DFT results

MgY2Ir2 (Immm), under an applied pressure of 1.5 GPa | r2SCAN (remark: without LO-TO splitting) | highest Γ-point phonon frequency: 331 cm-1
skutterudite cobalt triantimonide, under an applied pressure of 0.5 GPa | PET-MAD-S 1.6 (machine-learned potential) | κ_l,avg (300 K): 12.02 W m⁻¹ K⁻¹ | Tr(κ_L)/3 at 300 K with zero isotopic mass variance: 12.13 W m⁻¹ K⁻¹ [measured: CoSb3 (skutterudite, Im-3) at ambient pressure: thermal conductivity 5 W/(m K) (300 K)]